Compound  System  Theory  Average distance between the defect S and its 3 neighbouring Ga atoms in a supercell of 64 lattice sites sampled at a single k-point [Å]
cubic GaAs  gallium-on-arsenic antisite defect next to substitutional sulfur on the arsenic site, charge state -1, Cs symmetry  HSE06 at r²SCAN's lattice  2.456